Computed values

pyrochlore Ru₂Ca₂O₇; r2SCAN+rVV10; calculated density 4.98 g/cm^3; signed distance to the hull of all other phases (positive above) 8 meV per atom; crystal binding energy relative to isolated atoms 5.45 eV atom⁻¹
OsNi₃As₄Se₄ in P1; OFR2; formation energy from the elements -0.3 eV atom⁻¹
Ir₂CsP₂ in I4/mmm; r2SCAN+rVV10; calculated density 8.73 g/cm^3; signed distance to the hull of all other phases (positive above) -116 meV per atom; crystal binding energy relative to isolated atoms 5.36 eV atom⁻¹; D(E_F) 0.22 per eV per atom
TaZrN₃ in P6₃cm; r2SCAN; calculated bandgap 0.0 eV